Computed values

ScZrZn₃(0 0 1) (space group Cmcm), 8.5 Å film / PBEsol / work function 4.10 eV
Nb₄GaSb₂ (space group I4/mcm) / PET-OMat-S (machine-learned potential) / energy of formation -0.30 eV/atom
Sn₃Te (space group P4/mmm), Pb substitutional on Sn (Pb_Sn) (next to 4 Sn and 2 Te), 1 in 24 / PBEsol / density of states within about 0.4 eV of the Fermi level 0.449 states/eV per atom
Zn8SSe7 (space group P3m1), neutral Se vacancy (site 7 of 7), 48-atom cell, from the pure elements / SOGGA11 (remark: doubtful: it includes the strain energy of another functional's geometry) / defect formation energy 2.60 eV
BaSr₂Pd (space group Cmcm) / r²SCAN-L / density of states within about 0.2 eV of the Fermi level 0.622 states/eV per atom
CuMnFe₄O₈ (space group F-43m) / r2SCAN / density of states within about 0.4 eV of the Fermi level 0.451 states/eV per atom / spin polarisation near the Fermi level 62.29 % / largest spin moment on one atom 4.064 μB
SrTeO4 (space group P2/c), (010) surface, 6.0 Å film / PBEsol / ionization energy 5.73 eV
Hf₃Zr₃IrSb₂ (space group P31m), neutral vacant Hf site (Va_Hf), 27-atom cell, from the pure elements / HSE06 (remark: doubtful: it includes the strain energy of another functional's geometry) / defect formation energy 3.01 eV
Ba2Pt2Al (space group R-3m), (10-10) surface, 6.3 Å film / HSE06 / calculated band gap 0.00 eV
YScTe (space group P4/nmm), (100) surface, 10.5 Å film / HSE06 / work function 3.34 eV
Fe4CoAl5 (space group P4/mmm), neutral O interstitial, 40-atom cell / PBEsol / spin polarisation near the Fermi level -42.93 % / net spin moment of the cell 11.17 μB / largest spin moment on one atom 1.338 μB
Cs3KS2 (space group P-4m2), Bi substituting for S, 1 in 8 / AM05 / net spin moment of the cell 1.001 μB